At the r²SCAN+rVV10 level, a surface Ir atom (bonded to 9 Ir, and to N and Si of the adsorbate; level with the adsorbate-free surface's top heavy atom) beside reacted trisilylamine (split into H3NSi3 (on Ir) and 6 × H (on Ir)) on pristine Ir(111) (surface concentration Γ = 0.98 nm⁻²) (remark: other products may be lower) shows a shortest Ir-Ir bond distance of 2.64 angstrom, a largest bond length d(Ir–Ir) of 2.80 angstrom, an Ir–N(ads) bond length of 2.20 angstrom and an Ir–Si(ads) bond length of 2.65 angstrom.

At the B2GP-PLYP-D3(BJ)//ωB97X-D3(BJ) level, dissociative electron ionisation of an isolated BH2(OH2) molecule giving neutral BH(OH2), H⁺ and 2 outgoing electrons (remark: not checked against measurements; a structure keeps a stray imaginary mode; the neutral has a lower form) shows a 0 K thermochemical limit for the reaction of 17.38 eV.

At the transition-state theory on r²SCAN+rVV10 level, H2 adsorbed on bare Cu(100) surface (supercell area 1.01 nm², p_gas = 10 Pa) shows a base-10 logarithm of the equilibrium fractional coverage of the intact adsorbate at 250 °C, without reactions of -8.7.

At the PBEsol + Landauer transport level, the Σ29 (730)[001] symmetric tilt grain boundary in fcc Al (remark: the same calculation in r2SCAN missed its lab check) shows a specific resistance (resistance × area) of 0.348 fΩ m², a mean electron reflection probability of 34.4 % and an area-normalized Landauer conductance of 0.9868 ×10¹⁵ S/m².

According to transition-state theory on HSE06-D3(BJ)//r²SCAN+rVV10, the reaction O-H* + MoCp2H2 → O-MoH2(C5H5)* + CpH (MoCp2H2 = bis(cyclopentadienyl)dihydridomolybdenum) on hydroxylated m-ZrO2(-111) with 4.5 bridging OH/nm² (supercell area 1.33 nm², p_gas = 10 Pa) (remark: r2SCAN+rVV10 missed its lab check on sticking probabilities) has a log10 of the rate constant of the reverse reaction in s⁻¹ at 250 °C of 6.4 and a log10 of the reaction probability per impingement at T = 250 °C of -8.1.

According to HSE, monoclinic P21/c Hf0.5Zr0.5O2 with 9.38% cation-site Ba doping and 4.69% of O sites vacant for charge compensation (fully relaxed, single Zr15Hf14Ba3O61 SQS) (remark: not checked against measurements) has a mean high-frequency relative permittivity of 4.31.

According to transition-state theory on r²SCAN+rVV10, the reaction Si-C + NH3 → Si-NH2 + H-C of one molecule with one Si-C bond in amorphous silicon oxycarbide with 9% C and no H (modelled as Si42C10O64) (at one 1.89 Å bond picked as typical, with the attacked Si bonded to 2 O and 2 C, and the leaving C to 4 Si at angles of 84°, 103° and 112° to the bond) (remark: not checked against measurements; the glass is a bond-switching model; other bonds change too; may be several orders of magnitude too high; includes the molecule's move from another atom, where it may react more easily; no tunnelling or back reaction) has a base-10 logarithm of the unimolecular rate constant in s⁻¹ for reaction of the pre-reactive complex at 25 °C of -35.8.

At the HSE06 on r²SCAN geometries level, an O atom (bonded to 1 In and 2 Ga; 3.56 Å from the defect) at an O vacancy holding one H (charge -1; as H on metal; the missing O was bonded to 2 Ga and 1 Zn; nearest metals Ga at 1.8 Å, Zn at 2.0 Å, Ga at 2.8 Å, Zn at 3.1 Å and Zn at 3.6 Å) in amorphous InGaZnO4 with a low mass density of 5.24 g cm⁻³ (remark: such values missed their lab check; a learned potential made the glass; it may ionize in a larger cell; metals trap two of the electrons, and in HSE06 such forms are almost never as stable as charge +1) shows an electric quadrupole coupling constant C_Q of the O-17 nucleus of 5.94 MHz.

At the r²SCAN+rVV10 level, the band of the antisymmetric deformation of GeH3 bonded to Si (4 modes per cell) at the reacting site after the step Ge2H6(g) → GeH3* + GeH3* (at the two atoms of one dimer (bare Si and bare Si)) on Si(001)-(2×1) surface terminated with hydrogen except at the reaction site (A_cell = 2.4 nm²) (remark: the product may have lower forms) shows an intensity-weighted ⟨ν̃_harm⟩ of 878 cm-1 and a harmonic frequency with H replaced by D of 624 cm-1.

According to r²SCAN, H on O's site in HfZrO4 in Cmmm (on the 4g site with 1 Hf + 2 Zr neighbours at a mean 2.10 Å) (remark: this charge state isn't settled) has a net atomic charge of H from Bader analysis, defect charge state -2 of -0.75 e.

At the HSE level, one added water molecule (whole or as two hydroxyls) in amorphous Ga2O3 (at a site beside a void where it rests at charge 0 as two hydroxyls, with O bonded to Ga at 1.92 Å, Ga at 1.94 Å, and O bonded to Ga at 1.88 Å, Ga at 1.95 Å, Fermi level at the conduction band minimum, against water vapour) (remark: a learned potential made the glass; not checked against measurements, and a related check on crystals missed; without dispersion; one site in one model) shows a formation energy in charge state 0 of -0.25 eV.

According to PBE0-D3(BJ), the gas-phase reaction InMeF2 → InMeF + F (remark: not checked against measurements) has a BDE_298 of 450.3 kJ/mol and an entropy of reaction, ΔS_rxn (T = 298 K, P = 1 bar) of 149 J/(mol K).

At the HSE06 on r²SCAN geometries level, an O atom (bonded to 2 In and 1 Ga; 2.26 Å from the defect) at an O vacancy (charge +2; the missing O was bonded to 2 In, 1 Ga and 1 Zn; nearest metals Ga at 1.7 Å, Zn at 2.1 Å, In at 2.4 Å, In at 2.5 Å and In at 3.5 Å) in amorphous In-Ga-Zn-O (In:Ga:Zn = 2:3:1) (remark: such values missed their lab check; a learned potential made the glass; includes a lasting rearrangement of the glass) shows an electric quadrupole coupling constant C_Q of the O-17 nucleus of 6.05 MHz.

At the PBE0-D3(BJ) level, the gas-phase reaction ZnClI → ZnCl + I shows a Zn-I bond length to the leaving ligand in the reactant of 2.384 angstrom, a summed Wiberg-Mayer bond order to the departing ligand of 0.63, a relaxed force constant of the bond that breaks of 192 N/m, a net Bader charge on the leaving group in the reactant of -0.38 e and a vertical electronic dissociation energy (unrelaxed fragments) of 345 kJ/mol.

At the RPBE level, 3-atom Rh cluster on the Ti(0001) surface (lowest-energy structure found, unreacted with the surface) (remark: the same calculation in r2SCAN+rVV10 missed its lab check; the slab's magnetism may be an artefact) shows an energy gain per atom on clustering of isolated adatoms (positive if clustering is favourable) of -0.04 eV, a ΔE for detaching one adatom to infinite separation on the surface of -0.09 eV, a ΔE per atom relative to bulk metal of -1.13 eV and an average energy per atom needed to remove all atoms of the cluster from the surface to vacuum as free atoms of 6.12 eV.

According to PBE0-D3(BJ) on r²SCAN+rVV10 geometries, the reaction Si-H + H2 → Si-H + H2 of one molecule with one Si-H bond in SiN:H (amorphous, H content 20 at.%, model Si44N62H26) (attack at Si bearing 1 H and 3 N, leaving H attached to 1 Si, at one 1.47 Å bond selected for a low-energy product) (remark: not checked against measurements; the glass is a bond-switching model) has an energy of the molecular precursor state relative to the gas-phase molecule plus the empty glass of -0.17 eV.

According to r²SCAN+rVV10, a shorted capacitor of polar (Pca21) Hf0.5Zr0.5O2 (001) between W(110) electrodes (8 cation planes thick, ordered alloy, bcc W strained to fit the film, abrupt single-domain model, polarization counted from cubic fluorite, with 1/2 N added for each outermost cation at its top interface, at the top electrode) (remark: this method missed its lab check; includes any change in the interface's bonding) has a change in electron barrier height on polarisation reversal (pointing away from the electrode minus towards it) of -0.04 eV, an n-type Schottky barrier shift for P away from the electrode relative to P toward it, rescaled to a thick ferroelectric layer of -0.04 eV and an effective screening length of -0.003 angstrom.

According to r²SCAN on r²SCAN+rVV10 geometries, a vacancy of Al paired with O in place of N at the 180° domain wall on (11-20) in wurtzite AlN (the armchair inversion boundary, charge -2, defect at (0.333, 0.667, 0) and (0.333, 0.667, -0.5) of the non-polar parent's cell, one defect per 107 Å² of wall, wall moving held flat) (remark: not checked against measurements) has a barrier to domain-wall motion in the defect-free reference, same wall area of 2.048 eV.

According to r²SCAN+rVV10, the reaction H2(g) + Cl* → H* + HCl(g) (exchange with a surface group; the two bonds swap partners) at a surface Si atom at a step's edge on stepped 4H-SiC(000-1) surface with bilayer steps, H-terminated except at the reaction site (H adsorbed on a neighbouring Si atom, 2.62 nm² slab cell) has a d(H–Si) at the TS (bond formed) of 2.10 angstrom, a d(H–Cl) at the TS (bond formed) of 1.93 angstrom, a R(H-H) in the transition-state geometry, bond broken of 0.80 angstrom, a TS bond length of the Si–Cl bond that is cleaved of 3.56 angstrom and a lower limit of the transition-state imaginary frequency of 612 cm-1.

According to HSE06 ΔSCF, an O atom (bonded to 2 Al at 1.79 to 1.89 Å and 1 Zn at 1.90 Å; 2.9 Å from the defect's centre; 0.1 Å into the amorphous InGaZn4O7 from the interface) at C on O's site with added H (charge +3; 1.8 Å into the amorphous InGaZn4O7 from the interface) in a stack of a-Al2O3/a-InGaZn4O7 stack (remark: atoms' shifts narrowly missed their lab check; one small model of the interface; includes a wider rearrangement of the stack; a lower structure may be missing) has an O 1s chemical shift from the average binding energy in the bulk-like region of the amorphous InGaZn4O7 in the absence of the defect of 0.56 eV.

At the r²SCAN with HSE06 band edges level, interstitial Cu in rutile MgF2 in P42/mnm (remark: a lower state may be missing; less sure for a partly filled d or f shell; a charge may not be stable; the host's gap may be too narrow) shows an ε(+1/0) − E_v of 7.71 eV, an E_c − ε(+1/0) of 1.76 eV, an ε(0/-1) − E_v of 7.75 eV and an E_c − ε(0/-1) of 1.71 eV.

At the r²SCAN level, N_O + F near the interface of amorphous Al2O3 on amorphous InGaZnO4 (d_int = 0.2 Å (in a-InGaZnO4, from interface #1)) (remark: one site in one model; a metastable level in HSE06; the glass itself may hold the carrier; the same calculation in HSE06 missed its lab check) shows a 0/-1 trap level above the valence band edge of amorphous InGaZnO4 of 1.48 eV.

According to harmonic transition-state theory on r²SCAN+rVV10//rev-vdW-DF2, the reaction SiBr3N(CH3)2* → N(CH3)2* + SiBr3* on Si-terminated hexagonal MoSi2(10-11) (remark: the same calculation in rev-vdW-DF2 missed its lab check on barriers; a lower path, on which other bonds change too, may exist) has a log10 of the forward rate constant in s⁻¹ at 200 °C of -3.0, a log10 of the forward rate constant in s⁻¹ at 300 °C of -0.2, a log10 of the forward rate constant in s⁻¹ at 400 °C of 1.8 and a log10 γ at 300 °C, γ = reaction probability per gas-surface collision of -12.2.

At the r²SCAN level, W self-diffusion along the Σ5 (310)[001] symmetric tilt grain boundary in bcc W (remark: this method missed its lab check) shows a v_W migration energy, [001] direction of 1.72 eV, a v_W migration energy, [1-30] direction of 2.03 eV, an E_m of the W self-interstitial along [001] of 0.11 eV and an E_m of the W self-interstitial along [1-30] of 0.79 eV.

At the r²SCAN+rVV10 level, the reaction Hhfac → C5HF6O2* + H* (by C-H scission; Hhfac = hexafluoroacetylacetone (enol)) on bare Ru(0001) surface (slab cell with a surface area of 1.01 nm²) (remark: this method missed its lab check on barriers) shows a surface reaction barrier starting from the adsorbed state of 0.77 eV and an E_TS relative to the separated reactants of -2.05 eV.

At the r²SCAN+rVV10 level, the reaction Ru(dmbd)(CO)3 → Ru(CO)3* + dmbd* (Ru(dmbd)(CO)3 = tricarbonyl(2,3-dimethylbutadiene)ruthenium) at a full inhibitor layer of butanal (bound by butanal → C4H7O* + ½ H2; 5.6 per nm²), less one molecule per cell, on bare TiN(100) surface (slab cell with a surface area of 1.78 nm²) (remark: not checked against measurements; from a constrained structure, not a true saddle; the inhibitors move aside, over an unknown barrier) shows an E_TS relative to the separated reactants of 3.57 eV and an E_TS(inhibited) − E_TS(uninhibited), each at its best site of 4.63 eV.

At the r²SCAN level, the 19 O atoms (those within 4 Å of the defect) at an O vacancy holding one H (charge -1; as H on metal; the missing O was bonded to 3 In and 1 Ga; nearest metals Ga at 1.7 Å, In at 1.8 Å, In at 2.5 Å, Ga at 3.6 Å and Ga at 3.7 Å) in amorphous In-Ga oxide (In:Ga = 1:1) (remark: not checked against measurements; a learned potential made the glass; metals trap two of the electrons, and in HSE06 such forms are almost never as stable as charge +1; without the cell's charged background, about 0.2 eV higher per unit of positive charge) shows an initial-state contribution to the mean oxygen 1s binding-energy shift from the same atoms in the absence of the defect of -0.04 eV.

At the dielectric-dependent range-separated hybrid r²SCAN level, free-standing 2H-phase MoSe2 monolayer with one Se atom replaced by N2 shows a preferred charge state when the Fermi level lies at the middle of the band gap of 0.00 e, a highest stable charge state of 1 e and a minimum stable charge state of -1 e.

According to r²SCAN, a Zn atom (bonded to 4 O; 3.93 Å from the defect) at interstitial H (charge +1; as a hydroxyl; nearest metals Ga at 2.4 Å, Zn at 2.4 Å, Zn at 2.4 Å, Zn at 2.7 Å and Zn at 2.9 Å) in amorphous Ga-Zn oxide (Ga:Zn = 1:2) (remark: not checked against measurements; a learned potential made the glass; includes a lasting rearrangement of the glass; without the cell's charged background, about 0.2 eV higher per unit of positive charge; with the core hole its sign may differ) has an initial-state contribution to the Zn 1s binding energy shift from the average over Zn atoms in the defect-free film of -0.31 eV and a Zn 1s binding energy shift in the initial-state approximation, relative to the same atom without the defect of -0.06 eV.

According to CCSD(T)//ωB97X-D3(BJ), the gas-phase dissociation AlMe2(tBu) → AlMe2 + tBu (remark: not checked against measurements) has a bond dissociation energy D_0 of 3.02 eV.

According to scalar-relativistic MP2, an isolated system of one neutral krypton atom and one neutral gold atom (lowest-energy state found, with respect to the isolated atoms) (remark: not checked against measurements) has a two-body interaction energy at 3 Å separation of 0.012 eV.

At the ωB97M-V//ωB97X-D3(BJ) level, the gas-phase dissociative ionization e⁻ + SbH2Me → SbH2⁺ + CH3 + 2 e⁻ (remark: not checked against measurements) shows a 0 K thermochemical limit for the reaction of 11.02 eV.